{"compound": "ZrNBr", "space_group": "Pmmn", "system": "sheet, 3 layers", "method": "PBE+D3(BJ)", "mh* (harmonic average over directions) [m₀]": 0.493}
{"compound": "(110) Ti2AgCu surface", "space_group": "P4mm", "system": "thickness t = 4.5 Å", "method": "PBEsol", "workfunction [eV]": 4.3}
{"compound": "(11-20) CoAg surface", "space_group": "R-3m", "system": "thickness t = 5.4 Å", "method": "WC", "net magnetic moment μ [Bohr magnetons per atom]": 0.9}
{"compound": "rock-salt CdS", "space_group": "Fm-3m", "system": "Zn substituting for Cd, 1 in 16", "method": "PBE+D3(BJ)", "calculated max. energy gap near EF [eV]": 0.241, "calculated gap between the highest occupied and lowest unoccupied levels [eV]": 0.241, "lab value": "undoped CdS (hexagonal (greenockite)): band gap 2.42 eV (direct)"}